Simulation summary

## aqueous cleavage of the Si-N bond of Si(OH)3-NHSiH3 (a cluster model of silicon nitride) by HO2⁻ (keeping its O-O bond), 3 further explicit waters, etchant at 1 mol/L, associative path
ωB97M-V/SMD//B3LYP-D4 results
remark: this method missed its lab check; the change with temperature is unreliable; ωB97M-V's Si-N barriers are far below those from measured etch rates
overall free-energy barrier ΔG‡ (80 °C, largest climb from the reactants or any earlier minimum): 53.9 kJ/mol
log10 k (Eyring, per bond, k in s⁻¹, 80 °C, 1 M etchant): 4.9

## the gas-phase reaction MoO2Br2 + cyclo[NHSiH2NHSiH2] → MoO(cyclo[NSiH2NHSiH2])(OH)Br2, second reactant: a molecular model of a silazane ring of two Si; surface modeled: silicon nitride
PW6B95-D3(BJ)//ωB97X-D3(BJ) results
remark: not checked against measurements; a structure keeps a stray imaginary mode
ΔH_rxn at 298 K: -6.2 kJ/mol

## gaseous ZrCl2(NHMe), name: dichloro(methylamido)zirconium
ωB97M-V//ωB97X-D3(BJ) results
remark: not checked against measurements
IP_ad: 6.95 eV

## wurtzite AlN:Mg,Zr (25 cation% Mg, 25 cation% Zr, substituted as whole cation columns along c), stress-free, Al24Mg12Zr12N48 cell
DFT (PBEsol) results
remark: the same calculation in r2SCAN+rVV10 missed its lab check
ion-clamped dielectric constant perpendicular to c: 5.61
high-frequency dielectric constant parallel to the c axis: 5.98